Simulation summary

interstitial O at the metastable form of the coincidence interface of C54 TiSi2(001) with N-terminated TiN(111) (solute coverage of one atom per 1.38 nm², surface unit cells matched 7:19, relative rotation 4.2°, -3.1% and -3.6% strain on TiN, a < b < c setting) was studied in RPBE (remark: the same calculation in r2SCAN missed its lab check; an idealized interface, with no sites tried inside the TiN; the clean interface may be only metastable; the fracture surfaces are metastable; the host has moments that may be an artifact; the conductor would break within itself first), where its effect of solute on work of separation, per solute atom, Rice-Wang (positive = cohesion-enhancing, negative = embrittling), TiSi2-side fracture surface carrying the solute equals -2.38 eV. Within DFT-PBEsol, In at the Σ3 (111)[1-10] symmetric tilt grain boundary in bcc Mo (one solute atom per 0.69 nm²) (remark: only its sign in r2SCAN was checked against measurements) is found to have a solute-induced change in the work of separation per solute atom in the Rice-Wang model, solute staying where cleavage leaves it (negative = embrittling) of -1.23 eV. Within DFT-PBEsol, Cd impurity at the Σ5 (210)[001] symmetric tilt grain boundary in face-centered cubic Al (one solute per 0.89 nm² of boundary area) (remark: only its sign in r2SCAN was checked against measurements) is found to have a solute-induced change in the work of separation per solute atom in the Rice-Wang model, solute staying where cleavage leaves it (negative = embrittling) of -0.29 eV. Within DFT-PBEsol, hcp Ru (10-11)[1-210] symmetric tilt grain boundary containing Ta (one solute per 0.66 nm² of boundary area) (remark: only its sign in r2SCAN was checked against measurements) is found to have a free-surface minus interface segregation energy per solute atom (Rice-Wang, negative = embrittling), with the most stable site on either fracture surface of 0.09 eV. Cl substituting for Ru at the Σ7 (321)[-111] symmetric tilt grain boundary in CsCl-type RuAl (one solute per 1.00 nm² of boundary area) was studied in DFT-PBEsol (remark: not checked against measurements), where its solute-induced change in the work of separation per solute atom in the Rice-Wang model, solute staying where cleavage leaves it (negative = embrittling) equals -2.71 eV. interfacial F in the Ir(111)/Si3N4(0001) coincidence interface (beta polymorph of Si3N4) (solute coverage 1 atom per 1.60 nm², 25:3 coincidence cell, 30° rotation, Si3N4 strained 3.2% and 3.2%) was studied in DFT-PBEsol (remark: the same calculation in r2SCAN missed its lab check; an idealized interface, with no sites tried inside the Si3N4), where its solute-induced change in the work of separation per solute atom in the Rice-Wang model, solute on the Ir side after fracture (negative = embrittling) equals -0.24 eV. Within DFT-PBEsol, interstitial N at the Σ5 (310)[001] symmetric tilt grain boundary in L12 Al3Sc (one solute atom per 1.06 nm²) (remark: not checked against measurements) is found to have a solute-induced change in the work of separation per solute atom in the Rice-Wang model, solute staying where cleavage leaves it (negative = embrittling) of 0.09 eV. Within DFT-PBEsol, N at the Σ13 (320)[001] STGB in fcc Cu (one solute per 0.69 nm² of boundary area) (remark: only its sign in r2SCAN was checked against measurements) is found to have a free-surface minus interface segregation energy per solute atom (Rice-Wang, negative = embrittling), with the most stable site on either fracture surface of -0.47 eV. Co solute at the Σ3 (111)[1-10] STGB in fcc Rh (one solute per 0.75 nm² of boundary area) was studied in DFT-PBEsol (remark: only its sign in r2SCAN was checked against measurements), where its solute-induced change in the work of separation per solute atom in the Rice-Wang model, solute staying where cleavage leaves it (negative = embrittling) equals 0.04 eV. Within RPBE, B impurity at the Σ5 (210)[001] symmetric tilt grain boundary in face-centered cubic Ir (one solute per 0.83 nm² of boundary area) (remark: only its sign in r2SCAN was checked against measurements; the fracture surfaces are metastable) is found to have a free-surface minus interface segregation energy per solute atom (Rice-Wang, negative = embrittling), with the most stable site on either fracture surface of -0.09 eV. Co solute atom in the [001]-tilt Σ5 (310) symmetric grain boundary of bcc Nb (one solute per 0.86 nm² of boundary area) was studied in DFT-r2SCAN (remark: only its sign was checked against measurements; the two sides sheared, so it depends on the coverage), where its free-surface minus interface segregation energy per solute atom (Rice-Wang, negative = embrittling), with the most stable site on either fracture surface equals 0.75 eV and its change in the Griffith work of interfacial separation due to the solute (most stable site on either fracture surface) equals 0.14 J/m2. interstitial O at the Σ5 (310)[001] symmetric tilt grain boundary in θ-CuAl2 (one solute atom per 0.91 nm²) was studied in DFT-PBEsol (remark: not checked against measurements), where its solute-induced change in the work of separation per solute atom in the Rice-Wang model, solute staying where cleavage leaves it (negative = embrittling) equals -0.05 eV. Within RPBE, interstitial H at the Σ3 (111)[1-10] symmetric tilt grain boundary in CsCl-type NiAl (one solute atom per 0.57 nm²) (remark: not checked against measurements) is found to have a free-surface minus interface segregation energy per solute atom (Rice-Wang, negative = embrittling), with the most stable site on either fracture surface of -0.53 eV. Within DFT-r2SCAN, Ge at the coincidence interface of Cu(111) with N-terminated TiN(111) (one solute atom per 0.66 nm², matched at 4:3 surface cells, rotated by 30°, TiN strained by -2.4% and -2.4%) (remark: this method missed its lab check; an idealized interface, with no sites tried inside the TiN) is found to have a solute-induced change in the work of separation per solute atom in the Rice-Wang model, solute on the Cu side after fracture (negative = embrittling) of -0.88 eV and a change in ideal work of separation per area, solute remaining on the Cu surface of -0.21 J/m2. Within DFT-PBEsol, interstitial O at the Σ3 (112)[1-10] symmetric tilt grain boundary in fluorite CoSi2 (one solute per 1.04 nm² of boundary area) (remark: not checked against measurements; the fracture surfaces are metastable) is found to have a solute-induced change in the work of separation per solute atom in the Rice-Wang model, solute staying where cleavage leaves it (negative = embrittling) of -0.93 eV. the Σ5 (310)[001] symmetric tilt coincidence-site-lattice boundary in CsCl-type IrAl with W occupying the Ir site (one solute per 0.85 nm² of boundary area) was studied in DFT-PBEsol (remark: not checked against measurements), where its solute-induced change in the work of separation per solute atom in the Rice-Wang model, solute staying where cleavage leaves it (negative = embrittling) equals 1.33 eV.